Relaxed structures from a DFT study of the reaction MoOCl3* → MoOCl2* + Cl* on Mo(110) precovered with 7.1 CH3 per nm²

They can include metastable forms and reference structures, such as a clean host or a free molecule. Learned potentials proposed many of the starting structures, and made any amorphous part.

A slab (C8H24Mo64), relaxed in rev-vdW-DF2 with the first 32 atoms held:
96
Lattice="10.9074 0 0 -3.6358 10.2836 0 0 0 25" pbc="T T F"
Mo 0 0 6
Mo 2.727 0 6
Mo 5.454 0 6
Mo 8.181 0 6
Mo -0.909 2.571 6
Mo 1.818 2.571 6
Mo 4.545 2.571 6
Mo 7.272 2.571 6
Mo -1.818 5.142 6
Mo 0.909 5.142 6
Mo 3.636 5.142 6
Mo 6.363 5.142 6
Mo -2.727 7.713 6
Mo 0 7.713 6
Mo 2.727 7.713 6
Mo 5.454 7.713 6
Mo 0.909 1.285 8.226
Mo 3.636 1.285 8.226
Mo 6.363 1.285 8.226
Mo 9.089 1.285 8.226
Mo 0 3.856 8.226
Mo 2.727 3.856 8.226
Mo 5.454 3.856 8.226
Mo 8.181 3.856 8.226
Mo -0.909 6.427 8.226
Mo 1.818 6.427 8.226
Mo 4.545 6.427 8.226
Mo 7.272 6.427 8.226
Mo -1.818 8.998 8.226
Mo 0.909 8.998 8.226
Mo 3.636 8.998 8.226
Mo 6.363 8.998 8.226
Mo 2.721 0.01 10.449
Mo 9.988 2.542 10.447
Mo 4.562 2.551 10.445
Mo 7.275 2.57 10.442
Mo -1.81 5.135 10.445
Mo 0.916 5.132 10.443
Mo 0.02 7.721 10.449
Mo 5.437 0.033 10.459
Mo 1.839 2.55 10.478
Mo 6.346 5.145 10.482
Mo 3.63 5.15 10.475
Mo 2.737 7.704 10.481
Mo 5.432 7.729 10.462
Mo 8.16 7.723 10.466
Mo -3.634 10.276 10.46
Mo 4.555 10.282 10.477
Mo 2.767 3.855 12.55
Mo 0.932 1.323 12.616
Mo 6.347 1.272 12.647
Mo 9.111 1.333 12.59
Mo 0.072 3.877 12.614
Mo 5.465 3.909 12.613
Mo 8.268 3.863 12.623
Mo -0.973 6.38 12.589
Mo 7.276 6.407 12.581
Mo -1.858 8.939 12.594
Mo 0.831 8.946 12.605
Mo 3.625 9.026 12.556
Mo 1.754 6.448 12.736
Mo 3.655 1.261 12.81
Mo 4.581 6.415 12.779
Mo 6.397 8.992 12.76
C 1.55 4.552 14.363
C 8.482 5.527 14.358
C 4.617 8.336 14.429
C 2.228 1.318 14.635
C 1.195 7.712 14.622
C -3.114 8.829 14.62
H 6.254 1.248 14.75
C 5.12 1.286 14.66
H 1.096 1.408 14.715
H 0.588 4.074 14.724
H 5.555 4.088 14.739
H 8.489 4.438 14.684
C 5.089 5.115 14.658
H -1.429 5.922 14.71
H -1.982 8.769 14.688
H 0.882 8.797 14.701
H 2.355 3.941 14.826
H 3.771 8.985 14.784
H 1.598 5.526 14.881
H 4.483 7.364 14.943
H 5.518 8.799 14.883
H 7.752 5.998 15.04
H 2.467 0.395 15.184
H 4.801 0.408 15.242
H 2.571 2.161 15.249
H 4.843 2.184 15.232
H 4.149 5.043 15.23
H 5.794 5.724 15.244
H 0.386 7.203 15.172
H 2.112 7.668 15.234
H 7.484 7.938 15.185
H -3.372 9.721 15.211
